Computed values

Q: What does PBE0-D3(BJ) on r²SCAN+rVV10 geometries give for the reaction Si-H + HBr → Si-Br + H2 of one molecule with one Si-H bond in a-Si:H (10% H, H12Si108 cell) (typical bond of 1.5 Å, target Si with 2 H and 2 Si neighbours, departing H with 1 Si neighbours) (remark: a learned potential made the glass)?
A: The theoretical zone-center band gap of the bare supercell before adding the molecule is 2.23 eV.

Q: What does PBE0-D3(BJ) on r²SCAN+rVV10 geometries give for the reaction Ge-Ge + HF → Ge-F + H-Ge of one molecule with one Ge-Ge bond in a-GeSe (at one 2.5 Å bond picked for a low product, with the attacked Ge bonded to 3 Se and 1 Ge, and the leaving Ge to 4 Ge at angles of 82°, 107° and 112° to the bond) (remark: a learned potential made the glass)?
A: The theoretical zone-center band gap of the bare supercell before adding the molecule is 1.97 eV, the theoretical reactant-state energy gap of the cell at the Gamma point (molecule alongside) is 2.00 eV, the theoretical Γ-point band gap of the cell at the transition state is 2.11 eV and the theoretical cell bandgap at the Γ point after the reaction is 2.15 eV.

Task: estimate the PBE0-D3(BJ) on r²SCAN+rVV10 geometries result for the reaction Ta-O + HBr → Ta-Br + H-O of one molecule with one Ta-O bond in a-Ta2O5 (at one 1.9 Å bond selected for low transition-state and product energies, attacked Ta coordinated by 5 O, leaving O by 2 Ta, Ta–O–Ta angle 147°) (remark: a learned potential made the glass; the attacked bond doesn't fully break).
Answer: theoretical Γ-point band gap of the cell at the transition state 4.91 eV and theoretical cell bandgap at the Γ point after the reaction 4.80 eV

Q: What does r²SCAN+rVV10 give for the reaction Y-O + NH3 → Y-NH2 + H-O of one molecule with one Y-O bond in a-Y2O3 (attack on the Y of an YO6 unit at one 2.19 Å bond chosen for a low saddle point, leaving O shared by 3 Y at 113° and 124° to that bond) (remark: a learned potential made the glass)?
A: The theoretical zone-center band gap of the bare supercell before adding the molecule is 4.20 eV and the theoretical reactant-state energy gap of the cell at the Gamma point (molecule alongside) is 4.10 eV.

Q: What does r²SCAN+rVV10 give for the reaction Hf-O + H2 → Hf-H + H-O of one molecule with one Hf-O bond in a-HfAl2O5 (for one 2.11 Å bond chosen as representative, with 7 O around the Hf under attack and 2 Al plus 1 Hf around the leaving O, at 100° and 101° to the bond) (remark: a learned potential made the glass)?
A: The theoretical zone-center band gap of the bare supercell before adding the molecule is 4.63 eV and the theoretical reactant-state energy gap of the cell at the Gamma point (molecule alongside) is 4.43 eV.

Task: estimate the PBE0-D3(BJ) on r²SCAN+rVV10 geometries result for the reaction Si-N + CH3OH → Si-OCH3 + H-N of one molecule with one Si-N bond in a-SiOCN (11 at.% H, Si40O40N18C10H14 supercell) (at one Si–N bond (1.72 Å) chosen for its low-lying transition state, where the attacked Si has 1 O and 3 N neighbors and the leaving N has 1 H and 2 Si, at 116° and 116° to the bond) (remark: the glass is a bond-switching model).
Answer: theoretical zone-center band gap of the bare supercell before adding the molecule 6.04 eV and theoretical reactant-state energy gap of the cell at the Gamma point (molecule alongside) 6.07 eV

Task: estimate the PBE0-D3(BJ) on r²SCAN+rVV10 geometries result for the reaction S-S + CH3OH → S-OCH3 + H-S of one molecule with one S-S bond in amorphous GeS2 (at one 2.06 Å bond picked as typical, with the attacked S bonded to 1 S and 1 Ge, and the leaving S to 2 S at an angle of 107° to the bond) (remark: a learned potential made the glass).
Answer: theoretical zone-center band gap of the bare supercell before adding the molecule 3.29 eV, theoretical reactant-state energy gap of the cell at the Gamma point (molecule alongside) 3.29 eV, theoretical Γ-point band gap of the cell at the transition state 3.05 eV and theoretical cell bandgap at the Γ point after the reaction 3.33 eV

Task: estimate the PBE0-D3(BJ) on r²SCAN+rVV10 geometries result for the reaction Si-N + HCl → Si-Cl + H-N of one molecule with one Si-N bond in a-Si2N2O (single typical site: bond length 1.72 Å, Si under attack with 4 N neighbors, departing N with 3 Si neighbors and angles to the bond of 118° and 128°) (remark: a learned potential made the glass).
Answer: theoretical zone-center band gap of the bare supercell before adding the molecule 4.96 eV